crystal	symmetry	functional	result
tetragonal Tl2BeSnSe4	I-4	r²SCAN+rVV10	average Bader charge of Tl 0.59 e; average Bader charge of Be 1.63 e; average Bader charge of Sn 1.22 e; average Bader charge of Se -1.01 e
NaPd6InO8	Pm-3	r2SCAN	average Bader charge of Na 0.89 e; average Bader charge of Pd 0.85 e; average Bader charge of In 1.91 e; average Bader charge of O -0.99 e
CsCuPaTe3	Cmcm	r²SCAN+rVV10	average Bader charge of Cs 0.78 e; average Bader charge of Cu 0.17 e; average Bader charge of Pa 1.89 e; average Bader charge of Te -0.95 e
orthorhombic TaNiP2	Pnma	r2SCAN	average Bader charge of Ta 1.51 e; average Bader charge of Ni 0.11 e; average Bader charge of P -0.81 e
orthorhombic HfGa	Pbcm	r2SCAN	average Bader charge of Hf 1.23 e; average Bader charge of Ga -1.23 e
monoclinic BaRhF5	C2/c	r2SCAN	average Bader charge of Ba 1.76 e; average Bader charge of Rh 1.71 e; average Bader charge of F -0.69 e
triclinic CuZn2F8	P-1	r²SCAN+rVV10	average Bader charge of Cu 1.80 e; average Bader charge of Zn 1.54 e; average Bader charge of F -0.61 e
orthorhombic RbMgPuSe3	Cmcm	r²SCAN+rVV10	average Bader charge of Rb 0.82 e; average Bader charge of Mg 1.63 e; average Bader charge of Pu 1.72 e; average Bader charge of Se -1.39 e
monoclinic EuB2H6	C2/m	r2SCAN	average Bader charge of Eu 1.59 e; average Bader charge of B 1.18 e; average Bader charge of H -0.66 e
orthorhombic NbCuZnIn	Pmmm	r2SCAN	average Bader charge of Nb 0.82 e; average Bader charge of Cu -0.45 e; average Bader charge of Zn -0.27 e; average Bader charge of In -0.10 e
monoclinic Sr2InTaO6	C2/m	r2SCAN	average Bader charge of Sr 1.63 e; average Bader charge of In 1.99 e; average Bader charge of Ta 3.00 e; average Bader charge of O -1.38 e
orthorhombic CaPdGa2Al	Imm2	r2SCAN	average Bader charge of Ca 1.41 e; average Bader charge of Pd -1.73 e; average Bader charge of Ga -0.52 e; average Bader charge of Al 1.35 e
hexagonal CaAu2Ga	P63/mmc	r2SCAN	average Bader charge of Ca 1.45 e; average Bader charge of Au -0.93 e; average Bader charge of Ga 0.40 e
Tl4CaBr6	R-3c	r²SCAN+rVV10	average Bader charge of Tl 0.69 e; average Bader charge of Ca 1.54 e; average Bader charge of Br -0.72 e
La2ScRh3As4	P-4m2	r2SCAN	average Bader charge of La 1.59 e; average Bader charge of Sc 1.54 e; average Bader charge of Rh -0.65 e; average Bader charge of As -0.69 e
CaAu12	I4/mmm	r2SCAN	average Bader charge of Ca 1.55 e; average Bader charge of Au -0.13 e
monoclinic Ti3Nb4Mo2	C2/m	r2SCAN	average Bader charge of Ti 0.96 e; average Bader charge of Nb -0.24 e; average Bader charge of Mo -0.96 e
tetragonal NiPd2Pt5	I4/mmm	r2SCAN	average Bader charge of Ni 0.59 e; average Bader charge of Pd 0.10 e; average Bader charge of Pt -0.16 e
tetragonal Ba2MgAl3Ge4	P-4m2	r2SCAN	average Bader charge of Ba 1.22 e; average Bader charge of Mg 1.49 e; average Bader charge of Al 1.22 e; average Bader charge of Ge -1.90 e
cubic La3Mg	Pm-3m	r2SCAN	average Bader charge of La 0.18 e; average Bader charge of Mg -0.55 e
orthorhombic Na2PuAgSb2	Pmc21	r²SCAN+rVV10	average Bader charge of Na 0.80 e; average Bader charge of Pu 1.35 e; average Bader charge of Ag -0.34 e; average Bader charge of Sb -1.31 e
trigonal ordered Rb0.5K2.5Bi	P3m1	r²SCAN+rVV10	average Bader charge of Rb 0.66 e; average Bader charge of K 0.70 e; average Bader charge of Bi -2.07 e
Co2Rh3Pt4	C2/m	r2SCAN	average Bader charge of Co 0.64 e; average Bader charge of Rh 0.06 e; average Bader charge of Pt -0.37 e
tetragonal Ti5Fe4Au	P4/mmm	r2SCAN	average Bader charge of Ti 1.24 e; average Bader charge of Fe -1.23 e; average Bader charge of Au -1.27 e
monoclinic YMg11Cu	C2/m	r2SCAN	average Bader charge of Y 1.35 e; average Bader charge of Mg 0.76 e; average Bader charge of Cu -5.41 e
orthorhombic La2Mg4RhAu	Amm2	r2SCAN	average Bader charge of La 1.17 e; average Bader charge of Mg 0.99 e; average Bader charge of Rh -3.35 e; average Bader charge of Au -2.94 e
monoclinic C11H13NO3	P21	r²SCAN+rVV10	average Bader charge of C 0.23 e; average Bader charge of H 0.06 e; average Bader charge of O -0.97 e; average Bader charge of N -0.48 e
rhombohedral Sc3Zr4TaN8	R-3m	r2SCAN	average Bader charge of Sc 1.79 e; average Bader charge of Zr 2.01 e; average Bader charge of Ta 2.11 e; average Bader charge of N -1.94 e
monoclinic NaTl2In3Cl6	C2/m	r²SCAN+rVV10	average Bader charge of Na 0.88 e; average Bader charge of Tl 0.70 e; average Bader charge of In 0.76 e; average Bader charge of Cl -0.76 e
tetragonal SrPt3Ge	P4/nmm	r2SCAN	average Bader charge of Sr 1.44 e; average Bader charge of Pt -0.63 e; average Bader charge of Ge 0.44 e
SmPd2As2	I4/mmm	r2SCAN	average Bader charge of Sm 1.66 e; average Bader charge of Pd -0.35 e; average Bader charge of As -0.48 e
orthorhombic Ca2CuAg3	Fmmm	r2SCAN	average Bader charge of Ca 1.40 e; average Bader charge of Cu -0.51 e; average Bader charge of Ag -0.76 e